Simulation summary

* AlHf2NbO8 (space group #119), (001) biaxial strain, ε∥ = -2.4%, ε⊥ = 0: SevenNet-l3i5 (machine-learned potential) strain energy 20.13 meV atom⁻¹, half-trace of the in-plane stress tensor (compression negative) -11.51 GPa
* Au2CdGeS4 (space group #31), -1.6% biaxial strain parallel to (100): DFT (r2SCAN) strain energy 2.137 meV atom⁻¹, half-trace of the in-plane stress tensor (compression negative) -0.855 GPa
* Mg4Zn3CdSe8 (space group #5), under uniaxial strain of +3% in the [001] direction: MACE-MPA-0 (machine-learned potential) strain energy 3.611 meV atom⁻¹, uniaxial stress (tension positive) 1.464 GPa
* W5MoN6 (space group #156), -1% biaxial strain parallel to (0001): MACE-MPA-0 (machine-learned potential) strain energy 2.887 meV atom⁻¹, half-trace of the in-plane stress tensor (compression negative) -4.088 GPa
* CaEuFe4Si4 (space group #65), -2% biaxial strain parallel to (010): hybrid DFT (HSE06) (remark: doubtful) strain energy 6.615 meV atom⁻¹, half-trace of the in-plane stress tensor (compression negative) -3.145 GPa
* wurtzite InN (space group P63mc), +2.25% biaxial strain in the (0001) plane: DFT (PBEsol) strain energy 11.36 meV atom⁻¹, half-trace of the in-plane stress tensor (compression negative) 5.221 GPa
* SrCa4Ag5 (space group P4/mmm), +1% biaxial strain in the (001) plane, other dimensions held: DFT (PBEsol) strain energy 1.479 meV atom⁻¹, half-trace of the in-plane stress tensor (compression negative) 0.927 GPa
* Pt3Te2 (space group #155), +0.75% biaxial strain parallel to (11-20): PET-OMat-S (machine-learned potential) strain energy 1.129 meV atom⁻¹, half-trace of the in-plane stress tensor (compression negative) 1.082 GPa
* MgPt4Zn3 (space group #139), -2.4% biaxial strain parallel to (100): PET-OMAD-S (machine-learned potential) strain energy 12.74 meV atom⁻¹, half-trace of the in-plane stress tensor (compression negative) -6.240 GPa
* 413 MAX phase Ti4AlN3, (0001) biaxial strain, ε∥ = +2.4%, ε⊥ = 0: MACE-MPA-0 (machine-learned potential) strain energy 18.17 meV atom⁻¹, half-trace of the in-plane stress tensor (compression negative) 10.11 GPa
* In5GaP6 (space group #156), -2% biaxial strain parallel to (0001): DFT (PBEsol) strain energy 9.055 meV atom⁻¹, half-trace of the in-plane stress tensor (compression negative) -3.029 GPa
* MgHg3S4 (space group #160), (0001) biaxial strain, ε∥ = +2.4%, ε⊥ = 0: MS0 strain energy 11.19 meV atom⁻¹, half-trace of the in-plane stress tensor (compression negative) 2.962 GPa